[HSE06-D3(BJ)//r2SCAN+rVV10] otherwise pristine InP(001)-2×4 in the mixed-dimer model, reaction H2(g) + Cl* → H* + HCl(g) (exchange with a surface group; the molecule's H atom bonds to the surface group's Cl atom, and the rest of the molecule stays on the surface) at a surface In atom, neighbouring P atom carrying H, lateral cell area 2.77 nm² (remark: not checked against measurements): ΔE_ads before reaction (negative if bound) = -0.09 eV, reaction energy after desorption of the gaseous product, relative to the separated reactants = 1.19 eV, reaction energy to the adsorbed product state, referenced to the separated reactants, before desorption = 0.91 eV, desorption energy of the gaseous product = 0.28 eV
[r2SCAN meta-GGA] TaN (Fm-3m), isolated 0.88 nm thick (100) slab, 4-layer slab: density of states at the Fermi level = 0.370 states/(eV atom)
[r2SCAN meta-GGA] W (Im-3m), ordered alloy with lanthanum at a site fraction x = 1/16 on the tungsten sublattice, neutral W15La supercell, space group Pm-3m, uniaxial tension along [100], transverse stresses relaxed: lateral strain in the [010] direction at 15% elongation = -4.2 %
[optB86b-vdW] antiparallel bilayer of WGe2N4 in AbBcBbA BaAcAaB stacking, atomic planes listed from the bottom, A/B/C for anions and a/b/c for cations (remark: not checked against measurements): VB edge position relative to E_vac on the upper side = -5.404 eV, conduction-band minimum (CBM) measured from the upper-surface vacuum level = -4.189 eV
[RPBE//rev-vdW-DF2] reaction of adsorbed Ru(CO)5 with adsorbed O to give adsorbed Ru(CO)4 and adsorbed CO2 on Ru(0001) pre-covered with 5.0 O atoms per nm², simulation cell of 1.59 nm² in the surface plane (remark: a ligand is bound by another atom than usual; an adsorbed state may be short-lived; the barrier may be far too high, as the path may not begin at the reactant's lowest pose): activation barrier with respect to the separately adsorbed reactants = 1.93 eV
[harmonic transition-state theory on RPBE//rev-vdW-DF2] Co(CO)3(NO)* → Co(CO)2(NO)* + CO* on I-precovered (4.3 nm⁻²) Co/Si-terminated CoSi(100), simulation cell of 1.17 nm² in the surface plane (remark: the surface itself rearranges; an adsorbed state may be short-lived; the barrier may be far too high, as the top wasn't joined to the reactant; no saddle, as the path falls straight to the products; may be too fast, as any rise to the separated fragments isn't counted; the reactant is unbound in this method, so this means little): log10 k_fwd (s⁻¹) at 200 °C = 5.6, log10 k_fwd (s⁻¹) at 300 °C = 6.8, log10 k_fwd (s⁻¹) at 400 °C = 7.7
[HSE06 on r2SCAN geometries] amorphous In-Ga-Zn oxide (In:Ga:Zn = 4:1:1), In atom (with a share of the trapped electrons; neighbours O at 2.15, 2.18, 2.24, 2.27 and 2.30 Å; nearest metal In at 2.86 Å; 3.89 Å from the defect) at interstitial H (charge -1; as a hydroxyl; nearest metals Zn at 2.4 Å, In at 2.6 Å, In at 2.7 Å, In at 3.0 Å and In at 3.3 Å) (remark: such values missed their lab check, which had only other elements; a learned potential made the glass; metals trap two of the electrons, and in HSE06 such forms are almost never as stable as charge +1; includes a lasting rearrangement of the glass; the sign means little, as η is near 1): ¹¹⁵In C_Q = 72 MHz, EFG asymmetry parameter η = 0.80
[r2SCAN on HSE06 geometries] tetragonal SrTiO3 (I4/mcm), Pd incorporated on the Ti sublattice, charge -2, spin 1, about Ci symmetry, nucleus: Ti with 6 O at 1.80 to 2.02 Å, 3.89 Å from the atom with the most spin, mean of 2 alike (remark: some of the distortion may be the host's own): N↑ − N↓ in the atom's Voronoi cell = 0.030 electrons
[r2SCAN meta-GGA] amorphous InGaZnO_x (In/Ga/Zn molar ratio 1/4/1), Ga atom (bonded to 5 O at 1.89 to 2.05 Å), no defects, quench #7 (remark: such values missed their lab check; a learned potential made the glass): ⁷¹Ga quadrupole coupling constant (C_Q) = 15.9 MHz, EFG asymmetry parameter η = 0.20
[RPBE on rescaled rev-vdW-DF2 geometries] interstitial nitrogen just below the silicon-terminated (011) surface of PtSi, a, b, c labelled so that b < a < c, 1.3 N atoms per square nanometre, most stable site no deeper than 2.37 Å (remark: the same calculation in rev-vdW-DF2 missed its lab check on pure metals; a whole plane shifted sideways, so it may depend on the slab's size; reference state: metastable, as a structure with a displaced host atom lies lower): E_rel with respect to N_ads = -0.17 eV
[rev-vdW-DF2] α-cristobalite SiO2(101) with a single-silanol density of 4.9 nm⁻², band of the Si-O stretch of OH bonded to Si (2 modes per cell) at the reacting site before the step O-Ru(EtCp)* + N2H4 → O-Ru(NHNH2)* + EtCpH (earlier: Ru(EtCp)(dmpd) binds at O-H and loses dmpd as Hdmpd; dmpd = 2,4-dimethylpentadienyl), lateral cell size 1.6 nm² (remark: such values missed their lab check in r2SCAN+rVV10): intensity-weighted harmonic frequency ΣI_iω_i/ΣI_i = 887 cm⁻¹
[HSE06 on r2SCAN geometries] amorphous indium zinc oxide with an atomic In:Zn ratio of 2:1, O atom (bonded to 3 In and 1 Zn; 2.76 Å from the defect) at an O vacancy holding one H (charge -1; as H on metal; the missing O was bonded to 4 In; nearest metals In at 1.7 Å, In at 2.4 Å, In at 2.5 Å, In at 2.5 Å and Zn at 2.8 Å) (remark: such values missed their lab check; a learned potential made the glass; it may ionize in a larger cell; metals trap two of the electrons, and in HSE06 such forms are almost never as stable as charge +1; includes a lasting rearrangement of the glass): C_Q(¹⁷O) = -1.90 MHz
[r2SCAN meta-GGA] 3C-SiC (F-43m), B on Si's site next to C on Si's site, 3C polytype, charge +1, Cs symmetry, local vibrational mode: the 5th highest of 6, mostly of atoms other than the defect's C and B, in a phonon gap (remark: its lab check passed, but had no case like this; the structure may be metastable in r2SCAN): harmonic frequency = 687 cm⁻¹, harmonic vibrational frequency with the defect's ¹¹B replaced by ¹⁰B = 689 cm⁻¹, ω_harm (one ¹²C → ¹³C, 1.64 Å from defect B) = 676 cm⁻¹
[DD-r2SCAN] beta-Si3N4 (P63/m), complex formed by a vacancy on the N sublattice and Ti incorporated on the Si sublattice, N site type: 3 × Si at mean 1.73 Å, spin polarization 0 μB at q = -1 and 1 μB at q = -2, metastable minimum used for q = -2: (−/2−) thermodynamic transition level above the valence band edge = 4.62 eV, (−/2−) thermodynamic transition level below the conduction band edge = 2.33 eV
[r2SCAN on r2SCAN+rVV10 geometries] hydroxylated monoclinic HfO2 (-111) facet with 2.3 terminal OH and 2.3 μ-OH groups per nm², C atom (bonded to 3 H and N; one of 4 alike) of intact adsorbed SiH2(NMe2)2, coverage = 0.76/nm2 (remark: a bond of the surface opens): ground-state QTAIM charge of C = 0.39 e, Bader charge on core-ionised C, counting the hole's positive charge = -0.75 e, extra electrons in the adsorbate's Bader volumes with the core hole relative to the ground state (overestimate of charge transfer) = 0.13, initial-state C 1s CLS range over like atoms (max − min) = 0.20 eV
[r2SCAN meta-GGA] c-BN, complex formed by the H interstitial and S incorporated on the N sublattice, charge 0, atom: N with 4 B at 1.54 to 1.57 Å, 1.9 Å from the defect: N Bader charge q (ground state) = -2.19 e, N Bader charge variation ΔQ with respect to the perfect lattice = 0.00 e
[PBEsol on r2SCAN geometries] V2AlC (P63/mmc), Ir migration by the vacancy mechanism, on Al's site, paired with a vacancy of Al (remark: the same calculation in r2SCAN missed its lab check; diffusion in real samples may be far faster): Q with thermal equilibrium vacancies (relative to bulk Al) = 4.14 eV
[HSE06 hybrid DFT] 1T-HfS2 (P-3m1), Ba incorporated on the Hf sublattice (remark: a lower state may be missing): lowest thermodynamically stable charge state = -2 e
[DFT-LDA] Zr-doped wurtzite Al0.75Sc0.25N with Zr on 6.25% of cation sites and charge-compensating vacancies on 2.08% of cation sites, (0001) layer biaxially strained by +2%, one Al32Sc12Zr3N48 quasirandom cell, no configurational averaging (remark: not checked against measurements): unit-cell parameter a = 3.325 Å, c = 4.705 Å
[r2SCAN meta-GGA] amorphous gallium zinc oxide with an atomic Ga:Zn ratio of 2:1, 11 non-hydroxyl O atoms (those within 4 Å of the defect) at interstitial H (charge +1; as a hydroxyl; nearest metals Ga at 2.4 Å, Zn at 2.5 Å, Zn at 2.6 Å, Ga at 2.7 Å and Ga at 3.0 Å) (remark: not checked against measurements; a learned potential made the glass; includes a lasting rearrangement of the glass; without the cell's charged background, about 0.2 eV higher per unit of positive charge): mean O 1s ΔBE (initial state, same atoms, defective minus defect-free) = -0.05 eV
[HSE06-D3(BJ)//r2SCAN+rVV10] otherwise H-terminated Si(001)-(2×1) with rebonded SB steps, reaction B2H6(g) → BH3* + BH3(g) (dissociative adsorption) at two neighbouring rebonded atoms at a step's foot (bare Si and bare Si), 4.73 nm² slab cell (remark: not checked against measurements; other bonds change too): reaction energy after desorption of the gaseous product, relative to the separated reactants = -0.27 eV
[DFT (PBEsol)] P42/nmc tetragonal HfO2, Ba on 6.25% of cation sites, compensating O vacancies on 3.12% of O sites, in-plane lattice fixed to the polar phase's (001) plane at -2% biaxial strain, most stable orientation of this phase, one Hf30Ba2O62 special quasirandom structure (remark: the same calculation in r2SCAN+rVV10 missed its lab check; the tetragonal cell is distorted, and is tetragonal only on average): one third of the trace of the static dielectric tensor at fixed strain = 26.9, out-of-plane static permittivity at constant strain, with the four-fold axis perpendicular to the film = 23.7, smallest principal component of the clamped static dielectric tensor = 22.9, intermediate principal value of the clamped static dielectric tensor = 28.2, largest principal static ε_r at constant strain = 29.5
[r2SCAN ΔSCF on HSE06 geometries] 4H-SiC substrate with its polar faces covered by nitrided SiO2, O atom (bonded to 2 Si at 1.58 to 1.69 Å with an angle of 145°; 2.2 Å from the defect's centre; 0.9 Å into the amorphous SiO2 from the interface at the C face (000-1) of 4H-SiC) at interstitial H (charge -1; 0.2 Å into the amorphous SiO2 from the interface at the C face (000-1) of 4H-SiC) in a stack (remark: atoms' shifts narrowly missed their lab check; one small model of the interface; atoms move off their sites): O 1s binding energy shift relative to the average inside the defect-free amorphous SiO2 = -1.85 eV
[ωB97M-V//ωB97X-D3(BJ)] post-reactive complex for MoH(O)2Br + AlH3 → MoH2(O)2 + AlH2Br (ligand exchange, gas phase), spin-zero state (remark: not checked against measurements): enthalpy change from the free reactants at 298 K = -191.5 kJ/mol
[HSE06 on r2SCAN geometries] Ga2O3 with an amorphous structure, Ga atom (bonded to 4 O; to 5 O without the defect; 3.86 Å from the defect) at an O vacancy holding two H (charge +2; as one H on metal and a hydroxyl; the missing O was bonded to 3 Ga; nearest metals Ga at 1.9 Å, Ga at 2.3 Å, Ga at 2.5 Å, Ga at 2.7 Å and Ga at 2.9 Å) (remark: such values missed their lab check; a learned potential made the glass): ⁷¹Ga quadrupole coupling constant (C_Q) = 16.6 MHz
[optB88-vdW//rev-vdW-DF2] CHCC on Al/Cu-terminated θ-CuAl2(101) (remark: the same calculation in rev-vdW-DF2 missed its lab check; the surface itself rearranges): formation energy referenced to gas-phase CH4 and H2 = 4.78 eV
[rev-vdW-DF2 on r2SCAN+rVV10 geometries] amorphous-phase Nb2O5, one H2O molecule, most stable site in a single supercell, center 2.4 Å from the nearest unperturbed host atom, shortest guest–host distance d(H–O) = 1.64 Å (remark: not checked against measurements; a learned potential made the glass; for the intact gas, which may also react with the glass): dissolution energy (referenced to the free gas, negative if favorable) = -1.30 eV
[r2SCAN on r2SCAN+rVV10 geometries] BPSG (Si28B6P4O75 model, Si:B:P = 14:3:2), reaction Si-O + HCl → Si-Cl + H-O of one molecule with one Si-O bond, for one representative 1.6 Å Si–O bond, attacked Si coordinated by 4 O, leaving O by 2 Si, Si–O–Si angle 138° (remark: the same calculation in r2SCAN+rVV10 missed its lab check on reaction energies; the glass is a bond-switching model; the attacked bond doesn't fully break): reaction energy ΔE referenced to the isolated molecule and the bare glass, negative if favorable = 1.52 eV
[r2SCAN on HSE06 geometries] rutile SnO2 (P42/mnm), Y on Sn's site, charge 0, spin 1/2, about Cs symmetry, nucleus: O with 2 Sn at 2.14 to 2.15 Å and 1 Y at 2.38 Å, with the most spin (remark: in a test radical the isotropic part was over 25% off the all-electron value): ¹⁷O Fermi contact term = -71.0 MHz, ¹⁷O dipolar hyperfine coupling T (A∥ = a_iso + 2T) = -93.8 MHz
[RPBE//rev-vdW-DF2] atomic H adsorbed on Si-terminated CoSi2(111) precovered with 1.3 iPr-amd per nm², 1.49 nm² cell, iPr-amd: N,N'-diisopropylacetamidinate (remark: the same calculation in rev-vdW-DF2 missed its lab check on clean surfaces): E_form (ref. H2(g)) = -0.24 eV
[r2SCAN+rVV10] one Se atom on freestanding graphene with a 21.8° 5-7 tilt boundary (remark: barely checked against measurements): binding energy E_b at the lowest-energy site (with respect to the isolated atom, positive for binding) = 0.81 eV
[r2SCAN molecular dynamics] clean Mo(110) surface after addition of 1.2 F/nm², recoil ejection of MoF from the surface, outward-normal kick to the whole MoF group incl. shared ligands, 10 Mo-Mo and 2 F-Mo bonds to the surface, Mo 1.48 Å below the highest atom, 0.84 nm² cell, 0 K, single trajectory at 9.008 eV recoil: backward pull on the MoF unit 144.28 fs into the trajectory = 1.20 eV/Å, backward pull on the MoF unit 185.59 fs into the trajectory = 0.63 eV/Å, backward pull on the MoF unit 240.6 fs into the trajectory = 0.22 eV/Å